Simulation summary

r2SCAN meta-GGA gives Ti3BO(1 3 0) surface in Cmcm a surface formation energy of 2.0 J/m². r2SCAN+U+rVV10 gives Cu6Si8CO22F4 in P-1 (remark: the magnetic order is undecided) a net spin moment of 0.1 Bohr magnetons per atom.